Computed values

SnCdSTe [R3m], same cell size and shape as PbCdSTe by GGA-PBE (remark: doubtful) -> mean distance to the closest neighbouring atom 2.877 Å
Bi8Te9 [R-3m], +2.25% strain along the [11-20] axis, no transverse cell relaxation by PBE+D3(BJ) -> mean distance to the closest neighbouring atom 3.103 Å, distance from bismuth to the closest atom in its first coordination shell 3.058 Å, longest Bi–neighbour distance in the first coordination sphere 3.276 Å
HfNbTe4 [P2/m], same cell size and shape as HfVTe4 by rev-vdW-DF2 -> mean distance to the closest neighbouring atom 2.829 Å, mean distance between the niobium site and the 6 closest atoms 2.822 Å
MnFe2 [Cmme], ε_biax = +2.4% in the (100) plane, all other strains zero by GGA-PBEsol -> mean distance to the closest neighbouring atom 2.422 Å, distance from iron to the closest atom in its first coordination shell 2.439 Å, longest Fe–neighbour distance in the first coordination sphere 2.472 Å